Simulation summary

crystal & space group & case & functional & result \\
\hline
C$_{3}$Si$_{2}$W & Imm2 & +0.75% uniaxial strain along [001] & BEEF-vdW & V/N 11.4 Å³/atom \\
C$_{4}$SiTiV$_{2}$ & P3m1 & +2.25% uniaxial strain along [0001], other dimensions held & DFT (LDA) & mean density of states in a window of roughly ±0.2 eV centred on E$_{F}$ 0.547 states/eV per atom; E(ε) − E(0) 5.938 meV atom⁻¹; uniaxial stress (+ tensile, − compressive) 7.477 GPa \\